crystal; symmetry; case; method; remark; result
bare Ru(0001); -; intact adsorbed AlH3(NMe3), coverage 0.99 per nm²; r2SCAN on r2SCAN+rVV10 geometries; -; WF after adsorption 2.66 eV
short-circuited Mo(110)/ZrO₂(001)/Mo(110) capacitor with a polar Pca2_1 film; -; 8 cation planes thick, bcc Mo strained to fit the film, abrupt single-domain model, polarization counted from cubic fluorite, with 1/2 O removed for each outermost cation at its top interface, polarized away from the top interface; TASK on r2SCAN+rVV10 geometries; not checked against measurements; out-of-plane internal field E_int in the film (positive if parallel to the polarization) 0.5 MV/cm
C; Fd3̄m, #227; complex formed by substitutional Mg and substitutional Sn, charge +1, spin 1/2, about Cs symmetry, nucleus: C with 3 C at 1.50 to 1.52 Å and 1 Sn at 1.99 Å, with the most spin, mean of 2 alike; r2SCAN on HSE06 geometries; in a test radical the isotropic part was over 25% off the all-electron value; "carbon-13 contact hyperfine coupling 36.1 MHz; axial component b of the carbon-13 hyperfine tensor (A∥ = a + 2b) 19.9 MHz"
pseudomorphic Al0.25Ga0.75N on GaN(0001); -; "N atom (bonded to 4 Ga at 1.91 to 1.99 Å; 2.3 Å from the defect's centre; 1.6 Å into the GaN from the interface at the Ga face (0001) of GaN) at interstitial H (charge -1; 2.9 Å into the GaN from the interface at the Ga face (0001) of GaN) in a stack"; HSE06 ΔSCF; "atoms' shifts narrowly missed their lab check; one small model of the interface; the alloy is an ordered stand-in"; shift in the nitrogen 1s core-electron binding energy from its mean inside the pristine GaN -0.54 eV